Crystal & System & Functional & Remark & Mean length of the stretching bonds [Å] \\
\hline
a-SiO₂ (4.1 OH/nm²) & band of the O-H stretch of OH bonded to Si (one mode per cell) at the reacting site after the step O-H* + O-Hf(NEtMe)3* → (O)2Hf(NEtMe)2* + HNEtMe (earlier: Hf(NEtMe)4 binds at O-H and loses NEtMe as HNEtMe), 1.5 nm² surface cell & rev-vdW-DF2 & one small patch, and a learned potential made the glass; the product may have lower forms & 0.976 \\
clean Si(001)-2×1 & band of the Si-H stretch of SiH bonded to three Si (one mode per cell) at the reacting site after the step PH3(g) → PH2* + H* (at the two atoms of one dimer (bare Si and bare Si)), 2.4 nm² cell & rev-vdW-DF2 & the product may have lower forms & 1.504 \\